monoclinic KMnS₂ in C2/c, (001) slab, t_film = 7.3 Å / RPBE+U / magnetic moment 1.00 μB per atom
trigonal Sr₃ZrTiRuO₉ in P3m1 / optB88-vdW / magnetic moment 0.13 μB per atom